First-principles data

Task: estimate the WC result for CoCN2 (P63/mmc).
Answer: ΔE<sub>f</sub> 0.08 eV per atom

Task: estimate the mBEEF result for LiPbBi (P4/nmm, No. 129).
Answer: ΔE<sub>f</sub> -0.30 eV per atom